compound; functional; remark; log10 of the desorption rate constant in s⁻¹ (200 °C); log10 of the desorption rate constant in s⁻¹ (300 °C); log10 of the desorption rate constant in s⁻¹ (400 °C)
adsorbed cyclo-CH(SiCl3)CHCHCHCH on the Si-terminated (210) surface of HfSi (indexed with b < c < a); detailed balance with unit sticking on r2SCAN+rVV10//rev-vdW-DF2; the same calculation in rev-vdW-DF2 missed its lab check on binding energies; 5.3; 7.4; 8.8